Task: estimate the optB88-vdW//rev-vdW-DF2 result for adsorbed TiBr4 + adsorbed Al → adsorbed TiBr3 + adsorbed AlBr on Al-terminated Al3Ti(110) (remark: the same calculation in rev-vdW-DF2 missed its lab check; the program warned about an electronic state).
Answer: activation barrier with respect to the separately adsorbed reactants 0.54 eV

Q: What does r2SCAN meta-GGA give for an O atom (bonded to 3 In; 3.71 Å from the defect) at interstitial H (charge +1; as a hydroxyl; nearest metals Ga at 2.5 Å, Zn at 2.6 Å, In at 2.7 Å, Zn at 2.8 Å and In at 3.0 Å) in amorphous mixed oxide of indium, gallium and zinc in the atomic proportions 2:1:1 (remark: such values missed their lab check; a learned potential made the glass; includes a lasting rearrangement of the glass)?
A: The ¹⁷O quadrupole coupling C_Q (eQV_zz/h) is 4.30 MHz and the electric-field-gradient (EFG) asymmetry η is 0.23.

Q: What does LAK on r²SCAN geometries give for an In atom (neighbours O at 2.13, 2.14, 2.17, 2.22 and 2.24 Å; nearest metal Zn at 3.18 Å; 2.02 Å from the defect) at an O vacancy (charge +2; the missing O was bonded to 2 In and 1 Ga; nearest metals Ga at 2.0 Å, In at 2.0 Å, In at 2.9 Å, In at 3.4 Å and Ga at 3.5 Å) in amorphous mixed oxide of indium, gallium and zinc in the atomic proportions 1:2:1 (remark: such values missed their lab check, which had only other elements; a learned potential made the glass; includes a lasting rearrangement of the glass)?
A: The QCC C_Q for In-115 is -154 MHz and the electric-field-gradient (EFG) asymmetry η is 0.71.

Task: estimate the HSE06 hybrid DFT result for interstitial C in 2H-MoSe2 (space group P63/mmc) (remark: a lower state may be missing; this method missed its lab check).
Answer: acceptor ionization energy (0/−1) 0.84 eV, trap depth Ec − Et (0/−1) 0.57 eV, trap level Et − Ev (−1/−2) 1.09 eV and trap depth Ec − Et (−1/−2) 0.33 eV

Task: estimate the DFT (PBEsol) result for (0001) cleavage through a layer of interstitial N in Co (space group P6_3/mmc, hexagonal) (N areal density 4.78 nm⁻², i.e. 1 per 4 in-plane primitive cells, uncharged cell, interlayer spacing 1.98 Å at the cut).
Answer: tensile stress across the cleavage plane when rigidly opened by 0.25 Å 31.8 GPa, tensile stress across the cleavage plane when rigidly opened by 0.45 Å 38.6 GPa, tensile stress across the cleavage plane when rigidly opened by 0.49 Å 38.6 GPa, tensile stress across the cleavage plane when rigidly opened by 0.65 Å 36.7 GPa, tensile stress across the cleavage plane when rigidly opened by 0.9 Å 29.9 GPa and tensile stress across the cleavage plane when rigidly opened by 1.4 Å 14.7 GPa

Q: What does PBE0-D3(BJ)//ωB97X-D3(BJ) give for the gas-phase dissociative ionization e⁻ + HfCl3(NHMe) → HfCl2(NHMe)⁺ + Cl + 2 e⁻ (remark: not checked against measurements)?
A: The thermodynamic energy threshold E_thr at 0 K is 12.14 eV.

Q: What does r²SCAN+rVV10//rev-vdW-DF2 give for W(110): AlH2(N(CH3)3)* -> AlH(N(CH3)3)* + H* (remark: this method puts whole depositions too far uphill)?
A: The ΔE_rxn (species adsorbed separately) is -0.25 eV.

Q: What does r²SCAN+rVV10 give for a surface Si atom (bonded to 3 Co and 2 Si, and to Cl and Hf of the adsorbate; level with the adsorbate-free surface's top heavy atom; one of 2 alike) beside intact adsorbed HfCl4 on bare CoSi2(111), ending in a Si-Co-Si trilayer (coverage 0.91 per nm²) (remark: at best metastable, as a reacted form is lower)?
A: The shortest Si–Co bond length is 2.24 Å, the distance from Si to its farthest bonded Co neighbor is 2.28 Å, the d_min(Si–Si) is 2.56 Å, the longest Si-Si bond distance is 2.58 Å, the silicon–chlorine bond distance to the adsorbate is 2.33 Å and the silicon–hafnium bond distance to the adsorbate is 3.00 Å.

Q: What does r²SCAN+rVV10//rev-vdW-DF2 give for the reaction Ta(NH)Cl2* → Ta(NH)Cl* + Cl* on N-terminated ε-TaN(10-11) (remark: this method puts whole depositions too far uphill)?
A: The ΔE_rxn (species adsorbed separately) is -0.15 eV.

Q: What does r²SCAN+rVV10 with HSE06 band edges + a polaron self-interaction correction give for silver substituting for cadmium in wurtzite CdS (optimal growth conditions for doping, Ag at -0.12 eV and Cd at -1.49 eV on a chemical-potential scale where the pure elements are 0) (remark: not checked against measurements)?
A: The ΔEf(q = 0) with the Fermi energy at the VBM is 0.94 eV.

Q: What does r²SCAN + Boltzmann transport with a constant relaxation time give for AgZr2 (space group I4/mmm, tetragonal) (cell and coordinates from the r²SCAN meta-GGA) (remark: this method missed its lab check on Hall coefficients for a constant mean free path; the mean Hall coefficient's sign depends on the scattering that is assumed)?
A: The weak-field ordinary Hall coefficient at 295 K with the magnetic field along the a axis is 5.01 ×10⁻¹⁰ m³/C, the ordinary Hall coefficient R0 in the low-field limit (T = 295 K, H ∥ c, negative for electrons) is 1.12 ×10⁻¹⁰ m³/C and the ordinary RH at 295 K (low-field limit, directional average, negative if electron-like) is 3.71 ×10⁻¹⁰ m³/C.

Q: What does r²SCAN+rVV10 give for SiHCl3 on Si0.5Ge0.5(100)-(2×1):H, one H on every dimer atom (intact molecule, surface coverage 0.82 nm^-2) (remark: one random arrangement of the alloy)?
A: The E_def(surface) is 0.01 eV, the distortion energy of the adsorbate, E_dist,ads is 0.00 eV, the ΔE_int of the deformed adsorbate and slab is -0.32 eV, the dispersion component of the adsorption energy from the nonlocal correlation functional is -0.25 eV, the ΔZPVE upon adsorption is 0.01 eV and the highest-frequency harmonic mode of the adsorbate is 2276 cm⁻¹.

Q: What does DD-PBE0 give for an interstitial O2 molecule in a-InZnO with In:Zn = 1:1 (at a site beside a void where it rests at charge 0 as a triplet O2 molecule, with O bonded to In at 2.39 Å, and O bonded to In at 2.64 Å) (remark: a learned potential made the glass; not checked against measurements, and a related check on crystals missed; one site in one model)?
A: The trap depth Ec − Et (0/−2) is 0.80 eV, the trap depth Ec − Et (0/−1) is 0.93 eV and the trap depth Ec − Et (−1/−2) is 0.68 eV.

Q: What does r²SCAN ΔSCF give for a silicon–fluorine defect pair (Si_Hf–F_i) in monoclinic HfO2 (charge -1, atom: O with 1 Si at 1.60 Å and 2 Hf at 2.11 to 2.21 Å, 1.6 Å from the defect) (remark: such values missed their lab check)?
A: The O 1s core-level shift relative to the same site in the perfect crystal is 1.37 eV, the O 1s binding energy minus its site-averaged value in the defect-free lattice is 1.13 eV, the O 1s initial-state CLS vs. the equivalent site in defect-free bulk is 0.72 eV and the final-state contribution to the O 1s core-level shift relative to the same site in the perfect crystal is 0.65 eV.

Q: What does ωB97X-D3(BJ) give for gaseous SiOFBr (name: bromofluorooxosilicon)?
A: The stockholder (Hirshfeld) charge on Si is 0.60 e, the stockholder (Hirshfeld) charge on O is -0.45 e, the stockholder (Hirshfeld) charge on F is -0.16 e and the stockholder (Hirshfeld) charge on Br is 0.01 e.

Q: What does r²SCAN+rVV10 give for wurtzite AlN alloyed with Zn and V at 25% and 12.5% of the cation sites, respectively (zero stress, one Al30Zn12V6N48 special quasirandom structure (SQS))?
A: The mean Al charge state from Bader partitioning, positive for electron loss is 2.50 e, the mean V charge state from Bader partitioning, positive for electron loss is 1.99 e, the mean Zn charge state from Bader partitioning, positive for electron loss is 1.12 e and the mean N charge state from Bader partitioning, positive for electron loss is -2.09 e.

Q: What does B2GP-PLYP-D3(BJ)//ωB97X-D3(BJ) give for gas-phase dissociative attachment (e + Mg(CF3)Cl → CF3⁻ + MgCl) (remark: not checked against measurements)?
A: The thermodynamic energy threshold E_thr at 0 K is 1.03 eV.

Q: What does PBE0-D3(BJ)/SMD//B3LYP-D4 with no outer waters give for the reaction [WO3(OH)]⁻ + H4SiO4 ⇌ [WO3(H3SiO4)]⁻ + H2O in aqueous solution (ligand, in any protonation state: silicate) (remark: not checked against measurements, and ωB97M-V/SMD's mean absolute error on binding constants is 8.1 log units)?
A: The log K at 25 °C is 1.0.

Task: estimate the DFT-LDA result for Ti-site co-substituted α-PbO2-type TiO2 (2 Al + 2 Sb, 8-f.u. cell) (minimum-energy configuration among those examined, at zero applied stress) (remark: the same calculation in r2SCAN+rVV10 missed its lab check; these methods wrongly put other TiO2 phases below rutile; the α-PbO2-type cell's phonons weren't tested).
Answer: energy with the rutile phase taken as zero 29.5 meV per formula unit

Q: What does HSE06 on r²SCAN geometries give for a Ga atom (neighbours O at 1.85, 1.86, 1.89 and 1.89 Å; nearest metal In at 3.02 Å; 2.02 Å from the defect) at an O vacancy (charge +1; the missing O was bonded to 1 In and 2 Ga; nearest metals Ga at 1.6 Å, Ga at 2.0 Å, In at 2.5 Å, Zn at 3.4 Å and Zn at 3.5 Å) in amorphous In-Ga-Zn oxide (In:Ga:Zn = 2:1:2) (remark: not checked against measurements; a learned potential made the glass; the structure isn't a minimum in HSE06; it may ionize in a larger cell; this method's Ga and In couplings were 30 to 70% too small in two measured radicals; the isotropic part lacks core polarization; this form is never the stable one in HSE06)?
A: The isotropic hyperfine coupling a_iso of gallium-69 is -9.8 MHz, the gallium-69 principal hyperfine value of least magnitude is -0.3 MHz, the principal value of A(⁶⁹Ga) with the second-largest magnitude is -14.4 MHz and the principal ⁶⁹Ga hyperfine coupling constant of largest magnitude is -14.9 MHz.

Task: estimate the optB88-vdW//rev-vdW-DF2 result for Al(acac)I adsorbed on Al/Co-terminated CoAl(110) (acac: acetylacetonate) (remark: the same calculation in rev-vdW-DF2 missed its lab check; a pose with a barely broken bond is lower; some starts fell apart, so it may be short-lived).
Answer: formation energy E_f with respect to solid aluminum and gaseous CH4, H2O, HI and H2 -0.10 eV

Q: What does r²SCAN ΔSCF on r²SCAN+rVV10 geometries give for an N atom (bonded to 2 C and Sn, and to Ru of the surface; one of 2 alike) of intact adsorbed Sn(NMe2)4 on Ru(0001)-p(2×2)-O (θ = 1/4, hcp sites) (adsorbate coverage of 0.99 per nm²) (remark: its lab check passed, but had no case like this; at best metastable, as a reacted form is lower; a bond of the surface opens)?
A: The N 1s core-level binding energy (CLBE, Fermi-level reference, aligned to one measured peak) is 397.30 eV.

Task: estimate the r2SCAN meta-GGA result for potassium interstitial migration in 4H-CSi (space group P6_3mc, hexagonal) (path: the lowest for long-range travel within one plane, charge +1) (remark: depends on the cell's size; not checked against measurements).
Answer: migration energy Em at ΔV/V0 = -1.5% (hydrostatic) 1.794 eV, migration energy Em at ΔV/V0 = +1.5% (hydrostatic) 1.772 eV, diffusion barrier at +2% equibiaxial strain in the (001) plane 2.023 eV, minimum hopping barrier among orientations at ε = -1% under uniaxial stress σ ∥ [100] 1.738 eV and minimum hopping barrier among orientations at ε = +1% under uniaxial stress σ ∥ [100] 1.821 eV

Q: What does HSE06 hybrid DFT give for H interstitial near the amorphous HfO2/amorphous InGaZn4O7 interface (z = 0.7 Å into a-HfO2 (z = 0 at interface 2), nearest bonded atoms 1 O at q = +1, 1 In and 1 Zn at q = -1) (remark: one site in one model)?
A: The net spin moment of the cell at charge +1 is 0.00 Bohr magnetons, the shortest bond length of the H atom, to O, charge state +1 is 0.966 Å and the IAO atomic charge of H for the defect in charge state +1 is 0.38 e.

Q: What does HSE06 (relaxed in HSE06) + transition-state theory with r²SCAN prefactors give for an O vacancy in amorphous In-Ga-Zn oxide (In:Ga:Zn = 10:1:1) (177-atom sample no. 1) (remark: a learned potential made the glass; not checked against measurements)?
A: The diffusion activation energy of the defect (charge state +2, 100–400 °C) is 1.33 eV and the lg(D0 / cm² s⁻¹), charge state +2, Arrhenius fit over 100–400 °C is -1.0.

Task: estimate the rev-vdW-DF2 result for pseudomorphic Nb on Os(0001) (remark: the same calculation in r2SCAN+rVV10 missed its lab check on wetting).
Answer: energy cost per film atom of growing monolayer 1 from strain-free bulk metal (negative when wetting is favoured) -0.11 eV, film growth energy per atom for monolayer 2, referenced to the relaxed bulk metal 0.22 eV, film growth energy per atom for monolayer 3, referenced to the relaxed bulk metal 0.32 eV, surface energy change Δγ at 1 ML, with the film metal referenced to its bulk -0.26 J/m2 and energy per atom for the first ML to go subsurface, under the outermost substrate layer 0.16 eV

Task: estimate the optB88-vdW//rev-vdW-DF2 result for Al(C2H5)2(ads) on Al3Sc(111) with Al/Sc termination (remark: the same calculation in rev-vdW-DF2 missed its lab check).
Answer: formation energy E_f with respect to solid aluminum and gaseous CH4 and H2 1.52 eV

Q: What does ωB97M-V//PBE0-D3(BJ) give for the gas-phase reaction SiMe3(NHSiMe3) + NH3 → SiMe3(NH2) + SiMe3(NH2) (remark: not checked against measurements)?
A: The heat of reaction at 298 K (ΔH, negative if exothermic) is 16.5 kJ mol⁻¹, the reaction Gibbs energy, ΔrG, at T = 298 K and p = 1 bar is 5 kJ mol⁻¹, the reaction Gibbs energy, ΔrG, at T = 500 K and p = 1 bar is -5 kJ mol⁻¹ and the reaction Gibbs energy, ΔrG, at T = 700 K and p = 1 bar is -16 kJ mol⁻¹.

Q: What does LAK on r²SCAN geometries give for a Zn atom (bonded to 4 O; 3.02 Å from the defect) at an O vacancy holding two H (charge 0; as two H on metals; the missing O was bonded to 1 In and 3 Zn; nearest metals Zn at 1.8 Å, In at 2.1 Å, Zn at 2.1 Å, Zn at 2.6 Å and Zn at 3.5 Å) in amorphous In-Ga-Zn oxide (In:Ga:Zn = 1:1:2) (remark: such values missed their lab check; a learned potential made the glass)?
A: The ⁶⁷Zn C_Q is -23.0 MHz.

Task: estimate the a mean-field microkinetic model on rev-vdW-DF2 (worse than guessing on published processes) result for the Al3Ta film grown by thermal ALD from sequential TaCl5 and Al(CH3)3 exposures, in that order, on Al-terminated Al3Ta(110) (doses: 10 Pa for 2 s then 100 Pa for 10 s, with 5 s purges) (remark: this model missed its lab check; saturation is unsure, as dense layers rebuild the surface; no growth of Al3Ta; that may be false, as this functional puts deposition too far uphill).
Answer: net Al deposition per ALD cycle at 100 °C 0.00 atoms/nm² and net Ta deposition per ALD cycle at 100 °C 0.052 atoms/nm²

Q: What does B2GP-PLYP-D3(BJ)//ωB97X-D3(BJ) give for the gas-phase dissociative ionization e⁻ + LuMe2 → LuMe + CH3⁺ + 2 e⁻ (remark: not checked against measurements)?
A: The thermodynamic energy threshold E_thr at 0 K is 11.77 eV.

Task: estimate the ωB97X-D3(BJ) result for gaseous ReCl5.
Answer: net dipole moment 0.01 D